First-principles data

trigonal Y3TeS2 (No. 164)
functional: r²SCAN
formation energy from the elements: -2.0 eV per atom

cubic Cd4TeO3 (No. 215)
functional: PBEsol
formation energy from the elements: -0.7 eV per atom

monoclinic Hf2Ti4C3N (No. 5)
functional: r²SCAN
formation energy from the elements: -1.1 eV per atom

monoclinic Ga4N3Sb (No. 6)
functional: GAM
formation energy from the elements: 0.1 eV per atom

hexagonal barium dichloride (No. 189)
functional: r²SCAN
formation energy from the elements: -2.9 eV per atom
observed: BaCl2 (α, Pnma): formation enthalpy = -858.6 kJ/mol (298.15 K, solution calorimetry)

monoclinic SnTaNbO6 (No. 8)
functional: LDA
remark: doubtful: it includes the strain energy of another functional's geometry
formation energy from the elements: -2.7 eV per atom

rhombohedral In2Al5As4P3 (No. 160)
functional: r²SCAN
formation energy from the elements: -0.6 eV per atom

monoclinic ordered Ba0.125Sr0.875Sn2 (No. 6)
functional: PET-OMAD-S (machine-learned potential)
formation energy from the elements: -0.5 eV per atom

rhombohedral ordered Bi2S0.5Se1.5Te (No. 160)
functional: r²SCAN+D3(BJ)
formation energy from the elements: -0.4 eV per atom

Au2AgZn (R-3m)
functional: PBEsol
formation energy from the elements: -0.1 eV per atom

RbSrIrH6 (F-43m)
functional: LDA
formation energy from the elements: -0.7 eV per atom

orthorhombic Ti3TaNi2 (No. 42)
functional: PBEsol
formation energy from the elements: -0.3 eV per atom

rhombohedral B4PBiSb2 (No. 160)
functional: rSCAN
remark: doubtful: it includes the strain energy of another functional's geometry
formation energy from the elements: 0.4 eV per atom

tetragonal ordered Si3Mo0.5W0.5Co2 (No. 139)
functional: r²SCAN
formation energy from the elements: -0.1 eV per atom

ScTaP2 (P4/mmm)
functional: LDA
formation energy from the elements: -1.1 eV per atom

hexagonal La2InN (No. 194)
functional: r²SCAN
formation energy from the elements: -0.9 eV per atom